Calculated properties

Crystal & Symmetry & System & Theory & Result \\
\hline
Ti2NbMn3 & No. 123 & Ta-for-Ti substitution, 1 out of 8 & PBEsol & density of states within about 0.4 eV of the Fermi level 0.887 states/eV per atom; spin polarisation near the Fermi level -13.83 %; net spin moment of the cell 2.256 μB; largest spin moment on one atom 0.416 μB \\
Co2Pt6Ni & No. 69 & - & r2SCAN & energy of formation -0.15 eV/atom \\